First-principles data

Q: What does RPBE//rev-vdW-DF2 give for the decomposition of surface-bound CH3OH to surface-bound CH3O and H on Ir(211) with 9.1 coadsorbed CO per nm² (simulation cell of 1.09 nm² in the surface plane) (remark: not checked against measurements)?
A: The reaction energy relative to isolated adsorbed species, without coadsorbate interactions is 0.64 eV.

Q: What does optB88-vdW//rev-vdW-DF2 give for the reaction SiN(CH3)2* + H* → HN(CH3)2* + Si* on Sc/Si-terminated ScSi(010) (axes c < a < b) (remark: not checked against measurements)?
A: The reaction energy relative to isolated adsorbed species, without coadsorbate interactions is -0.03 eV.

Task: estimate the RPBE//r2SCAN+rVV10 result for the reaction SiCl3* → SiCl2* + Cl* (decomposition of an adsorbed fragment; the group's Cl moves to a surface Ge atom that is two bonds from its site, and its Si atom bonds to a surface Ge atom that is two bonds from its site) at the two atoms of one dimer (Ge-SiCl3 and Ge-Cl) on otherwise clean Ge(001)-2×1 (2.56 nm² cell) (remark: not checked against measurements).
Answer: reaction energy for forming the product at the most favorable site found 0.16 eV

Task: estimate the RPBE//r2SCAN+rVV10 result for the etch step (*O)2Si(OH)2 + HF(g) + NH3(g) → (*O)2SiF(OH) + H2O(g) + NH3(g) (HF replacing OH, with NH3 as the proton's relay) on α-quartz SiO2(0001) with 9.7 geminal OH groups per nm² (lateral cell area of 1.44 nm²) (remark: not checked against measurements).
Answer: reaction energy from the separated reactants to the separated products -0.20 eV, E(adsorbed products) − E(separated reactants) -0.30 eV and combined desorption energy of the two gas-phase products 0.10 eV

Task: estimate the RPBE//r2SCAN+rVV10 result for the reaction OH* + N2H4 → NHNH2* + H2O (surface group's replacement) on hydroxylated wurtzite ZnO(0001), with 5.6 bridging OH per nm² (1.08 nm² cell) (remark: not checked against measurements; the polar slab has an unscreened field; the product isn't quite the equation's).
Answer: reaction energy from separated reactants to separated products -0.06 eV, reaction energy excluding product desorption (separated reactants to adsorbed products) -0.61 eV and ΔE_des of the gaseous product 0.55 eV

Task: estimate the RPBE//rev-vdW-DF2 result for the elementary step Ta(CH3O)5(NH3)(ad) → Ta(CH3O)4(NH3)(ad) + CH3O(ad) on ε-TaN(10-11) terminated by N atoms (remark: this method puts whole depositions too far uphill).
Answer: reaction energy relative to isolated adsorbed species, without coadsorbate interactions -1.58 eV

Q: What does r2SCAN+rVV10//rev-vdW-DF2 give for the reaction Mo(N(CH3)2)4* + H* → Mo(N(CH3)2)3* + HN(CH3)2* on Si-terminated tetragonal MoSi2(112) (remark: this method puts whole depositions too far uphill)?
A: The reaction energy relative to isolated adsorbed species, without coadsorbate interactions is -2.24 eV.

Task: estimate the RPBE//rev-vdW-DF2 result for the reaction cyclo[C(CH2CH3)(SiH3)CHCHCHCH]* → (EtCp)* + SiH3* on Ni/Si-terminated NiSi(010) (axes b < a < c) (remark: not checked against measurements; a pose with a barely broken bond is lower).
Answer: reaction energy relative to isolated adsorbed species, without coadsorbate interactions -0.32 eV

Q: What does rev-vdW-DF2//r2SCAN+rVV10 give for the ligand transfer F* + TiCl4 → Cl* + TiFCl3, which hands Cl to a top Sn atom (originally bonded to 6 F; already with 2 Cl in place of as many F) on (001) surface of SnF4 (lateral cell area of 1.65 nm²) (remark: not checked against measurements; a state may be metastable)?
A: The energy of reaction from isolated reactants to desorbed products, with the surface in its most stable structure found is -0.07 eV.

Task: estimate the r2SCAN on r2SCAN+rVV10 geometries result for the reaction Si-N + HBr → Si-Br + H-N of one molecule with one Si-N bond in amorphous Hf2Si2O5N2 (at one 1.72 Å bond picked as typical, with the attacked Si bonded to 2 O and 2 N, and the leaving N to 3 Si at angles of 109° and 128° to the bond) (remark: the same calculation in r2SCAN+rVV10 missed its lab check on reaction energies; a learned potential made the glass; other bonds change too; the search is unsure in glasses with a metal; the molecule splits at another bond first; the attacked bond doesn't fully break).
Answer: reaction energy ΔE referenced to the isolated molecule and the bare glass, negative if favorable 1.61 eV

Task: estimate the optB88-vdW//rev-vdW-DF2 result for decomposition of adsorbed CHCHCCHCHCHCCO to adsorbed CHCHCCHCHCHC and adsorbed CO on the Rh(100) surface (remark: not checked against measurements).
Answer: reaction energy relative to isolated adsorbed species, without coadsorbate interactions -0.62 eV

Q: What does r2SCAN+rVV10 give for the reaction Hf(NMe2)4 → Hf(NMe2)3* + NMe2* (dissociative adsorption) on bare rutile SnO2(110) (1.29 nm² cell) (remark: not checked against measurements; other bonds change too; sensitive to the slab's thickness)?
A: The overall reaction energy, from the separated reactants to the product is -5.34 eV.

Q: What does rev-vdW-DF2 give for the reaction Hf(HN(CH3)2)Cp(NH)* → HfCp(NH)* + HN(CH3)2* on Hf/N-terminated HfN(100) (remark: this method puts whole depositions too far uphill)?
A: The reaction energy relative to isolated adsorbed species, without coadsorbate interactions is -0.65 eV.

Q: What does RPBE//rev-vdW-DF2 give for the reaction C2* → 2 C* on Al-terminated D023-ZrAl3(110) (remark: not checked against measurements)?
A: The reaction energy relative to isolated adsorbed species, without coadsorbate interactions is 0.49 eV.

Q: What does optB88-vdW//rev-vdW-DF2 give for the reaction Si2H6* → 2 SiH3* on Si-terminated PtSi(011) (axes b < a < c) precovered with 15.8 Si per nm² (simulation cell of 1.58 nm² in the surface plane) (remark: not checked against measurements; the surface itself rearranges; the layer rearranges into a lower form than its reference; the search may have missed a lower arrangement of the layer)?
A: The reaction energy relative to isolated adsorbed species, without coadsorbate interactions is -1.67 eV.

Q: What does PBE0-D3(BJ) on r2SCAN+rVV10 geometries give for the reaction Y-O + HCl → Y-Cl + H-O of one molecule with one Y-O bond in amorphous-phase Y2O3 (attack on the Y of an YO6 unit at one 2.19 Å bond chosen for a low saddle point, leaving O shared by 3 Y at 113° and 124° to that bond) (remark: the same calculation in r2SCAN+rVV10 missed its lab check on reaction energies; a learned potential made the glass; other bonds change too; the search is unsure in glasses with a metal; the molecule falls apart with no barrier; the attacked bond doesn't fully break)?
A: The reaction energy ΔE referenced to the isolated molecule and the bare glass, negative if favorable is -1.49 eV.